DFT results

Within r2SCAN+rVV10//rev-vdW-DF2, the reaction Ir(EtCp)(chd)* → Ir(chd)* + (EtCp)* on Ir(111) precovered with 1.2 (EtCp) per nm² (1.61 nm² cell, chd: 1,3-cyclohexadiene) (remark: the same calculation in rev-vdW-DF2 missed its lab check on clean surfaces' barriers; any barrier to entering the layer is left out; DFT didn't follow the whole path; the saddle is mainly another motion than the bond's breaking) is found to have an apparent activation energy relative to the gas-phase reactant of -0.70 eV.
the removal of one fluorine atom from an isolated RuOF₃ molecule to leave RuOF₂ was studied in PBE0-D3(BJ)//ωB97X-D3(BJ) (remark: not checked against measurements), where its bond strength (BDE, 0 K) equals 3.07 eV.
Within ωB97M-V//r2SCAN+rVV10, the reaction Hthd → thd* + H* (by O-H scission, opening one of the surface's Si-N bonds; Hthd = 2,2,6,6-tetramethyl-3,5-heptanedione (enol)) on amorphous Si3N4 with 4.3 NH2 and 4.3 NH per nm² (2.33 nm² cell) (remark: not checked against measurements; its edge-sharing tetrahedra may be unusually reactive; one patch of a glass that a learned potential made; the slab has a lower form) is found to have an adsorbed-product state energy with respect to the isolated reactants of -0.73 eV.
Within transition-state theory on rev-vdW-DF2//r2SCAN+rVV10, HfCl4 adsorbed on a full inhibitor layer of HCOOH (bound by HCOOH + OH* → CHO2* + H2O; 4.1 per nm²) on amorphous SiO₂ with 4.1 OH/nm² (A = 1.45 nm² per cell) (remark: not checked against measurements; one patch of a glass that a learned potential made; the slab has a lower form; with estimated vibrations) is found to have an Arrhenius E_des for intact molecular desorption at 250 °C of 1.02 eV, a common logarithm of k_des in s⁻¹ for the molecularly adsorbed species leaving intact at 150 °C of 5.9, a common logarithm of k_des in s⁻¹ for the molecularly adsorbed species leaving intact at 250 °C of 8.2 and a common logarithm of k_des in s⁻¹ for the molecularly adsorbed species leaving intact at 350 °C of 9.7.
AlAu₂Zr₃ (space group Fd3̄m, no. 227) (after r2SCAN structural relaxation) was studied in PBEsol + Boltzmann transport with a constant relaxation time (remark: the same calculation in r2SCAN missed its lab check on Hall coefficients for a constant mean free path), where its ordinary low-field Hall coefficient R_H at 295 K (negative for electrons) equals 12.7 ×10⁻¹⁰ m³/C.
The reaction SiCl3CH3(g) → SiCl2CH3* + Cl* (dissociative adsorption) at two neighbouring top atoms (bare Si and bare Si) on otherwise H-covered 4H-SiC(0001) (0.98 nm² cell) was studied in HSE06-D3(BJ)//r2SCAN+rVV10 (remark: r2SCAN+rVV10 missed its lab check on barriers; a spin crossing wasn't calculated; a structure isn't fully relaxed), where its ΔE‡ (from the adsorbed state) equals 0.03 eV and its E_a,overall (largest energy increase from any state to a later one) equals 0.03 eV.
Within DFT-r2SCAN, a self-supporting film (orientation (101), thickness 0.59 nm) of MoSi₂ (space group I4/mmm, no. 139) (6-atomic-layer slab, Si-terminated on both sides, unrelaxed spacing of 0.99 Å to the subsurface Mo layer, ordered O adlayer of 7.4 atoms/nm² on the top surface) is found to have a separation of atomic planes 1 and 2 from the top after relaxation of 0.999 Å, a separation of atomic planes 2 and 3 from the top after relaxation of 0.947 Å and a separation of atomic planes 3 and 4 from the top after relaxation of 0.999 Å.
211 MAX phase AlTa₂C was studied in DFT-HSE06 (remark: not checked against measurements), where its ballistic-limit conductance per cross-sectional area, current crossing the (0001) plane equals 0.236 ×10¹⁵ S/m², its ballistic-limit conductance per cross-sectional area, current crossing the (101̄0) plane equals 0.637 ×10¹⁵ S/m², its ballistic-limit conductance per cross-sectional area, current crossing the (112̄0) plane equals 0.654 ×10¹⁵ S/m², its ballistic-limit conductance per cross-sectional area, current crossing the (101̄1) plane equals 0.629 ×10¹⁵ S/m² and its orientation-averaged ballistic conductance per unit area equals 0.541 ×10¹⁵ S/m².